First-principles data

PBEsol gives a Ta_{Nb} center in La2NbO5 (I4/m) (1-in-4 replacement) a substitution energy of -0.44 eV.
PBEsol predicts that Ga substituting for Zn in RhPt3Zn4 (P4/mmm) (1 in 16) has a substitution energy of -0.42 eV.
PBEsol predicts that a Ga_{Co} center (site 2 of 2) in Co3Ni (I4/mmm) (1-in-24 replacement) has a substitution energy of -0.67 eV.
LDA predicts that an As_{P} center (4-fold site) in magnesium tetraphosphide (P-1) (1-in-24 replacement) (remark: doubtful: it includes the strain energy of another functional's geometry) has a substitution energy of 0.29 eV.
HSE06 predicts that a Pd_{Au} center (site 2 of 3) in La2Au4Ga3Al (C222) (1-in-12 replacement) has a substitution energy of -0.52 eV.
HSE06 gives Hg substituting for Al in Ir7Al (Fm-3m) (1 in 4) a substitution energy of 3.97 eV.
TM predicts that a Zr_{Ti} center (14-fold site) in Ti10Sn7 (P-31m) (1-in-20 replacement) (remark: doubtful: it includes the strain energy of another functional's geometry) has a substitution energy of -0.14 eV.
HSE06 gives an As_{Si} center (site 8 of 10) in SnSi5 (P1) (1-in-30 replacement) (remark: doubtful: it includes the strain energy of another functional's geometry) a substitution energy of 0.71 eV.
PBEsol predicts that a Co_{Pt} center (site 1 of 2) in YRh2Pt (C2/m) (1-in-9 replacement) has a substitution energy of 1.50 eV.
r²SCAN gives a Hf_{Ti} center in Ti3Ni2Au3 (P-62m) (1-in-9 replacement) a substitution energy of -0.31 eV.
optPBE-vdW gives an Ag_{Ti} center (8-fold site) in D88 pentatitanium trisilicide (1-in-30 replacement) (remark: doubtful: it includes the strain energy of another functional's geometry) a substitution energy of 2.46 eV.
PET-MAD-S 1.6 (machine-learned potential) predicts that an As_{Ti} center in B2 TiRu (1-in-16 replacement) has a substitution energy of 0.96 eV.
r²SCAN+rVV10 predicts that a Ru_{Mg} center (4-fold site) in hexagonal magnesium boron nitride (1-in-18 replacement) (remark: doubtful: the run may have ended in a false, metastable or unconverged electronic or spin state) has a substitution energy of 5.53 eV.
r²SCAN+D3(BJ)-ATM predicts that As substituting for S in HgZnC4N4S4 (P1) (1 in 8) (remark: doubtful: it relaxed to a cell whose proportions differ from the given one's by over 8%) has a substitution energy of 1.61 eV.
PBEsol predicts that a Pb_{In} center (site 2 of 7) in In7P6As (R3m) (1-in-21 replacement) (remark: doubtful) has a substitution energy of 1.32 eV.
LDA predicts that Ta substituting for Mo in scheelite-type CaMoO4 (I41/a) (1 in 8) (remark: doubtful: it includes the strain energy of another functional's geometry) has a substitution energy of 0.09 eV.
SevenNet-0 (machine-learned potential) gives Sb substituting for P (next to 1 Nb and 5 Ta) in TaNbP2 (Pc) (1 in 16) a substitution energy of 2.29 eV.
TPSS predicts that Ge substituting for Sb in LiCa3SbO6 (R-3c) (1 in 4) (remark: doubtful: it includes the strain energy of another functional's geometry) has a substitution energy of 1.34 eV.
optPBE-vdW gives Ta substituting for Ti in Ti4Ir7Si6 (Im-3m) (1 in 8) (remark: doubtful: it includes the strain energy of another functional's geometry) a substitution energy of 1.33 eV.
PBEsol predicts that a Br_{O} center in rhombohedral LN (R3c) (1-in-24 replacement) has a substitution energy of 4.60 eV.
HSE06 predicts that Cd substituting for Ru in RuSn2 (I4/mcm) (1 in 8) (remark: doubtful: it includes the strain energy of another functional's geometry) has a substitution energy of 0.54 eV.
r²SCAN+rVV10 predicts that a Pd_{Cu} center (site 1 of 3) in AuCu6Sn5 (P-6m2) (1-in-18 replacement) (remark: doubtful) has a substitution energy of -1.03 eV.
BEEF-vdW gives a Li_{Ni} center in MoNiAl10 (R-3) (1-in-4 replacement) (remark: doubtful: it includes the strain energy of another functional's geometry) a substitution energy of 0.37 eV.
PET-OMAD-S+D3(BJ) (machine-learned potential) gives a Cl_{Te} center in chalcopyrite copper gallium telluride (1-in-16 replacement) a substitution energy of 0.26 eV.
HSE06 gives a Hg_{Cu} center (site 2 of 2) in Cu2I3 (Cc) (1-in-12 replacement) a substitution energy of -0.67 eV.
LDA predicts that a Sb_{Te} center in ordered WSe1.5Te0.5 (Pmm2) (1-in-4 replacement) (remark: doubtful: it includes the strain energy of another functional's geometry) has a substitution energy of 1.25 eV.
r²SCAN predicts that a Se_{O} center in bismuth oxytelluride (I4/mmm) (1-in-10 replacement) has a substitution energy of 3.00 eV.
HSE06 gives a Nb_{Zr} center (site 1 of 2) in ZrNiSi (Imm2) (1-in-8 replacement) (remark: doubtful: it includes the strain energy of another functional's geometry) a substitution energy of 0.64 eV.
r²SCAN gives a Sn_{Sb} center (4-fold site) in Sr2Pd4PSb3 (P-4m2) (1-in-12 replacement) a substitution energy of 0.21 eV.
r²SCAN predicts that a W_{In} center in fluorite-type PtIn2 (1-in-16 replacement) has a substitution energy of 2.61 eV.
HSE06 predicts that a Cr_{Zn} center in hexagonal zinc sulphide (1-in-18 replacement) (remark: doubtful: it includes the strain energy of another functional's geometry) has a substitution energy of 0.97 eV.
r²SCAN predicts that Ge substituting for Ga (site 1 of 3) in In3Ga3P5As (Pm) (1 in 6) has a substitution energy of 1.57 eV.